First-principles data

Formula; Case; Functional; Remark; Result
hydrolytic cleavage by H3O⁺(aq) of the Si–N bond in Si(NHSiH3)(OSiH3)(OH)-NHSiH3 (a molecular model of SiO_xN_y); 3 further explicit waters, etchant at 1 mol/L, associative path; PBE0-D3(BJ)/SMD//B3LYP-D4; "this method missed its lab check; the change with temperature is unreliable; ωB97M-V's Si-N barriers are far below those from measured etch rates"; "log10 k (Eyring, per bond, k in s⁻¹, 80 °C, 1 M etchant) 3.3; log10 k (Eyring, per bond, k in s⁻¹, 160 °C, 1 M etchant) 3.3"
initially unpassivated copper (100) surface with nitrogen adsorbed to an areal density of 7.9 atoms/nm²; reaction 1/2 N2(g) → N(surface), 1.01 nm² cell; rev-vdW-DF2//r2SCAN+rVV10; r2SCAN+rVV10 missed its lab check; "mean reaction energy between zero coverage and this coverage 0.36 eV; mean reaction energy between 3.9 nm⁻² and this coverage 0.38 eV"